Simulation summary

Formula; Case; Method; Remark; Result
α-aluminium oxide; Va_Al-Va_O complex, in its lowest form at each charge; hybrid DFT (HSE06); "the supercell may bias an open shell's anisotropy; not checked against measurements"; "shift of the defect formation energy on -1.5% hydrostatic volume change, q = +1, Fermi level pinned at the valence band maximum 106 meV; shift of the defect formation energy on +1.5% hydrostatic volume change, q = +1, Fermi level pinned at the valence band maximum -122 meV; E_form(ε_biax = -2%) − E_form(ε_biax = 0), (001) plane, q = +1, EF = EV 178 meV; E_form(ε_biax = +2%) − E_form(ε_biax = 0), (001) plane, q = +1, EF = EV -135 meV; strain-induced shift in formation energy for the lowest-energy defect orientation, uniaxial stress along [100], -1% strain, q = +1, EF = E_VBM 12 meV; strain-induced shift in formation energy for the lowest-energy defect orientation, uniaxial stress along [100], +1% strain, q = +1, EF = E_VBM -51 meV"
S_Se defect in a free-standing 1T-SnSe2 monolayer; -; hybrid DFT (HSE06); "the defect holds the carrier little better than the perfect sheet does; such values missed their lab check"; "(2+/0) level relative to the valence band maximum -0.08 eV; (2+/0) level's depth below the conduction band minimum 1.60 eV; (+2/0) charge transition level relative to the vacuum level -6.66 eV"